Calculated properties

Calculations on R8 germanium (10-10) (H-passivated thin film, t = 3.6 Å) with PBEsol yield a surface energy referenced to the bulk and molecular H2 of 0.316 J m-2. Calculations on ordered Si0.5Ge0.5 (11-20) (space group R-3m) (H-passivated thin film, t = 7.9 Å) with PET-OMat-S (machine-learned potential) yield a surface energy referenced to the bulk and molecular H2 of 0.136 J m-2.